Within r2SCAN+rVV10, CsHgI6Y (C2) is found to have a cesium 5p occupation number per atom of 6.0, a normalized first moment of the occupied Cs 5p projected density of states about the VBM of -7.35 eV, an yttrium 4d occupation number per atom of 1.8, a mercury 5d occupation number per atom of 10, a normalized first moment of the occupied Hg 5d projected density of states about the VBM of -6.04 eV and an iodine 5p occupation number per atom of 5.4.
Within DFT-r2SCAN, Y3Ni8Rh (R-3m) is found to have a total magnetic moment per atom of 0.18 μ_B/atom.
BiSb2Se3Y6 (C2/m) was studied in r2SCAN+rVV10, where its avg. Im ε_inter for λ from 800 to 2500 nm equals 6.4.
AlMgSn2Sr (I-4m2) was studied in DFT-r2SCAN, where its real relative permittivity (n² − k²) at 633 nm equals 4.7 and its imaginary relative permittivity (2nk) at 633 nm equals 21.
IrLaRhSi2 (I-4m2) was studied in DFT-r2SCAN, where its formation energy per atom equals -1.13 eV/atom.
MnSe10Ti5 (P-1) was studied in DFT-r2SCAN, where its cell volume per atom equals 21.8 Å³/atom.
Within r2SCAN+rVV10, KMnNa2S4 (I-42m) is found to have a distance to the convex hull of 127 meV/atom, a cohesive energy per atom of 3.36 eV/atom and a ρ_calc of 2.26 g/cm³.
C22H30N2O12 (P-1) was studied in r2SCAN+rVV10, where its distance to the convex hull equals 146 meV/atom, its cohesive energy per atom equals 4.78 eV/atom and its ρ_calc equals 1.55 g/cm³.